Formula & Space group & Case & Theory & Result \\
\hline
Fe3Co & Cmmm & - & PET-OMat-S (machine-learned potential) & volume 11 Å³ per atom \\
Mo$_2$W$_2$S$_3$Se$_5$ & P3m1 & Se$_{W}^{0}$ (next to 3 S and 3 Se), 36-atom supercell, elemental reference states & SevenNet-l3i5+D3(BJ) (machine-learned potential) & formation energy 4.3 eV \\